DFT results

single Ti adatom on bare TiN(111), ending in Ti / rev-vdW-DF2 / shortest interatomic distance to Ti at the equilibrium adsorption site (lowest in energy): 2.67 Å / adsorption height at the most stable site, measured from the clean surface's topmost atom: 2.04 Å / Bader charge at the lowest-energy site: -0.06 e / size of the adatom's Hirshfeld spin moment at its lowest-energy binding site: 1.63 Bohr magnetons